First-principles data

| crystal | space group | case | theory | remark | result |
|---|---|---|---|---|---|
| α-Al2O3(0001) bearing 15.3 bridging OH per nm² (hydroxylated) | - | reaction O-H* + TiCp(NMe2)3 → O-Ti(C5H5)(NMe2)2* + HNMe2 (first ligand exchange), 1.37 nm² supercell | r2SCAN+rVV10 | not checked against measurements; other bonds change too | reaction energy from separated reactants to separated products -0.17 eV |
| reaction 2 Co(acac)3(g) + 9 Al(CH3)3(g) → Co2Al9(s) + 9/2 CH3CHCH2(g) + 15/2 C2H4(g) + 12 CO(g) + 33/2 CH4(g) | - | acac: acetylacetonate | ωB97M(2) with measured sublimation enthalpies and rev-vdW-DF2's formation energy of the solid | the same calculation in ωB97M-V missed its lab check | ΔH_298K for the reaction 6.22 eV |
| N on O's site near the interface of SiO2 on the polar faces of GaN | - | 1.3 Å into the amorphous SiO2 from interface 1, the Ga face, (0001), of GaN against SiO2, at a site bonded to 1 Ga + 1 Si | HISS | one site in one model; the same calculation in HSE06 missed its lab check | Fermi level position above the GaN VBM where the stable charge state changes between 0 and -1 2.72 eV |
| indium antimonide | F-43m, cubic | O substituting for Sb at an intrinsic stacking fault (ISF) on (111), q = +1, with respect to the same defect in the bulk on the polar fault's low-energy side | PBEsol on rescaled r2SCAN geometries (VASP) | not checked against measurements; the reference site may not be converged; uncertain by about 0.005 eV from the potential step across the fault | E_site (hexagonal stacking, 0.5 Å from the fault midplane toward the anion face) -0.058 eV; segregation energy in a hexagonally stacked layer 3.3 Å from the fault centre towards the cation face -0.041 eV |
| the reaction ZrCpCl3* + Al(CH3)2Cl* → ZrCpCl2* + Al(CH3)2Cl2* on Al-terminated D023-ZrAl3(110) | - | - | harmonic transition-state theory on RPBE//rev-vdW-DF2 | further bonds break past the saddle | log10 of the forward reaction rate per site in s⁻¹ at unit coverages and 200 °C -1.0; log10 of the forward reaction rate per site in s⁻¹ at unit coverages and 300 °C 1.3; log10 of the forward reaction rate per site in s⁻¹ at unit coverages and 400 °C 2.8; log10 kb (s⁻¹ per site, unit coverages) at 300 °C -4.1 |
| O-modified TiN(100) (11.2 O nm⁻² added to the bare surface) | - | recoil ejection of O from the surface, one trajectory with 10.04 eV imparted along the outward normal to the topmost atom, O, held to the surface by 2 O-Ti bonds, 0.71 nm² surface cell at 0 K | r2SCAN molecular dynamics | - | outward normal displacement of O at t = 67.96 fs 3.55 Å |
| 3R-molybdenum disulfide | R3m, rhombohedral | calcium-for-molybdenum substitution | hybrid DFT (HSE06) | - | ZPL of the conduction-band-to-defect transition (initial charge state -1) 0.65 eV; relaxation energy E_rel (electron capture, initial charge -1) 0.04 eV; emission maximum assuming radiative electron capture by a center of charge -1 0.61 eV; emission FWHM at 300 K for electron capture in charge state -1 0.11 eV |
| gas-phase reaction Hf(CH3)2Cp2 + Si(NH2)4 → Hf(CH3)2(NH2)Cp + Si(NH2)3(cyclo[CHCHCHCHCH]) | - | second reactant: a molecular model of an amino group; surface modeled: silicon nitride | ωB97X-D3(BJ) | - | ΔS of reaction at 1 bar and 298 K 69.7 J/(mol K); ΔZPE of reaction -15.5 kJ/mol |